First-principles data

formula	symmetry	case	theory	remark	γ_surf [J/m²]	experimental value
B11 ZrAg	P4/nmm	(001) surface, 6.5 Å film	GGA-PBEsol	-	2.62	-
cotunnite-type CaF2(010) surface	-	5.3 Å film	DFT-LDA	doubtful: it includes the strain energy of another functional's geometry	0.98	CaF2 (Fm-3m): surface energy 0.45 J/m² (experimental)
Li2BaGa2(100) surface	I4/mmm, No. 139	9.9 Å film	GGA-PBEsol	-	0.60	-
RbSrCO3F	P-6m2	(11-20) surface, 5.3 Å film	SevenNet-0 (machine-learned potential)	-	0.41	-
AlCu(11-20) surface	R-3m, No. 166	6.9 Å film	EAM (force field)	-	1.43	-
rock-salt LaSe	Fm-3m	(001) surface, 15.3 Å film	PBE+D4	doubtful: it includes the strain energy of another functional's geometry	0.66	-
TaW2	Fmmm	(010) surface, 6.9 Å film	EAM (force field)	-	2.36	-
SnGe2Te3(010) surface	Cm, No. 8	4.3 Å film	TPSS	doubtful: it includes the strain energy of another functional's geometry	0.18	-
LaAu(010) surface	Cmcm, No. 63	11.4 Å film	GGA-PBEsol	-	0.81	-
GaPO4(100) surface	I-4, No. 82	9.9 Å film	SevenNet-l3i5 (machine-learned potential)	-	0.84	-
hexagonal close-packed Ni(0001) surface	-	8.2 Å film	MEAM (force field)	-	1.60	Ni (Fm-3m): mean surface energy 2.28 J/m² (crystal-vapor)
WSiGe	P3212	(0001) surface, 6.7 Å film	GGA-PBEsol	-	1.89	-